Calculated properties

| compound | space group | theory | minimum Sc–N interatomic distance [Å] | minimum Zr–N interatomic distance [Å] |
|---|---|---|---|---|
| scandium zirconium nitride (ScZr₆N₈) | Fm3̄m, cubic | r²SCAN | 2.19 | 2.27 |